Computed values

crystal, case, method, remark, energy gained as the hydroxylated monolayer bonds to the metal and releases H2 (positive if favorable) [J/m²]
Rh(111) under a methylated silica monolayer that faces it with 4 metal-bound oxygens per Si8O12 cell, a proxy for a low-k dielectric, r2SCAN+rVV10, not checked against measurements; an idealized interface; one of the cells came out magnetic, 0.246
Cu(111) under a methylated silica monolayer that faces it with 2 metal-bound oxygens and 2 hydroxyl groups per Si8O12 cell, a proxy for a low-k dielectric, rev-vdW-DF2, not checked against measurements; an idealized interface, 0.162